Calculated properties

HgNO₃I (space group No. 62), sheet, 1L nanosheet; r2SCAN+D3(BJ); mean electron mass 2.14 electron masses
germanium(II) iodide (space group No. 166), sheet, 3 layers thick; r2SCAN+rVV10; mean electron mass 0.23 electron masses
Nb₄Co₄Si₃Ge (space group No. 215); OFR2; mean electron mass 0.24 electron masses
Ba3Sr2Nb4O15 (space group P3m1); N12; mean electron mass 0.92 electron masses
LaY3Cu4S4Te4 (space group P1); r²SCAN; mean electron mass 0.45 electron masses
wolframite-type zinc tungsten oxide; GGA-PBEsol; mean electron mass 1.37 electron masses
HfTi₁₁N₁₆ (space group No. 6); r²SCAN; mean electron mass 1.34 electron masses
Ge₂Bi₂Se₅ (space group No. 8); optB86b-vdW; mean electron mass 0.16 electron masses